r2SCAN predicts that one impact of a neutral 25 eV Ar atom on aminated monoclinic HfO2(001), with 3.8 bridging NH2 and 3.8 bridging OH per nm² (incident along the normal, aimed at a point 0.1 Å from the highest Hf atom, on a line that passes 1.90 Å from H 1.2 Å above the top and 1.82 Å from N 0.4 Å above the top, slab at 0 K, at the moment of the greatest force on the projectile) (remark: not checked against measurements; one trajectory, not a mean) has a potential energy U, with U = 0 for the slab at rest and the projectile infinitely far away of 18.98 eV.

RPBE on r2SCAN geometries predicts that one impact of a neutral 5 eV F atom on Si(100)-(2×1) surface with all dimers doubly occupied by F (one per dimer atom) (impinging normally, impact parameters 1.31 Å (Si, 2.5 Å below the top) and 0.63 Å (Si, 3.9 Å below the top), slab 0 K, at the peak-force instant for the projectile) (remark: not checked against measurements; one trajectory, not a mean) has a potential energy U, with U = 0 for the slab at rest and the projectile infinitely far away of 0.17 eV.

PBEsol on r2SCAN geometries gives one impact of a neutral 50 eV Ar atom on β-Si$_3$N$_4$(0001), bare and reconstructed (tilted 30° from normal incidence, impact parameter 0.99 Å relative to N 1.7 Å under the top and 1.98 Å relative to Si 1.9 Å under the top, 0 K, at the instant of greatest force acting on the projectile) (remark: not checked against measurements; one trajectory, not a mean) a potential energy U, with U = 0 for the slab at rest and the projectile infinitely far away of 20.41 eV.

r2SCAN+rVV10 on r2SCAN geometries predicts that one impact of a neutral 15 eV Ar atom on Cl/Cu(111) with 9.1 Cl per nm² added to the bare surface (0° incidence, line of flight 0.84 Å from Cl located 1.6 Å above the top and 0.17 Å from Cu located 0.4 Å under the top, surface temperature 0 K, at the frame of greatest force on the projectile) (remark: not checked against measurements; one trajectory, not a mean) has a potential energy U, with U = 0 for the slab at rest and the projectile infinitely far away of 6.23 eV.

r2SCAN predicts that one impact of a neutral 35 eV Ar atom on bare amorphous InGaZnO4 (incident along the normal, aimed at a point 0.1 Å from the middle of the widest gap between the top atoms, on a line that passes 1.13 Å from O 1.8 Å below the top and 1.83 Å from Zn 2.4 Å below the top, slab at 0 K, at the moment of the greatest force on the projectile) (remark: not checked against measurements; one trajectory, not a mean; a learned potential made the glass) has a potential energy U, with U = 0 for the slab at rest and the projectile infinitely far away of 19.12 eV.

PBEsol on r2SCAN geometries predicts that one impact of a neutral 50 eV Ar atom on clean W(110) surface (incident at 30° from the normal, on a line that passes 0.55 Å from W at the top and 0.63 Å from W 2.1 Å below the top, slab at 0 K, at the moment of the greatest force on the projectile) (remark: not checked against measurements; one trajectory, not a mean) has a potential energy U, with U = 0 for the slab at rest and the projectile infinitely far away of 33.63 eV.

RPBE on r2SCAN geometries predicts that one impact of a neutral 25 eV Ar atom on amorphous SiO$_2$ with 4.1 nm⁻² Si-CH$_3$ (impinging normally, impact parameters 1.54 Å (O, 3.2 Å below the top) and 1.40 Å (O, 5.8 Å below the top), slab 0 K, at the peak-force instant for the projectile) (remark: not checked against measurements; one trajectory, not a mean; a learned potential made the glass) has a potential energy U, with U = 0 for the slab at rest and the projectile infinitely far away of 15.18 eV.

RPBE on r2SCAN geometries gives one impact of a neutral 25 eV Ar atom on p(2×2) asymmetric-dimer model of clean Ge(100) (incident along the normal, aimed at a point 0.1 Å from the middle of the widest gap between the top atoms, on a line that passes 1.88 Å from Ge 1.6 Å below the top and 0.26 Å from Ge 3.0 Å below the top, slab at 0 K, at maximum force on the projectile) (remark: not checked against measurements; one trajectory, not a mean) a potential energy U, with U = 0 for the slab at rest and the projectile infinitely far away of 17.68 eV.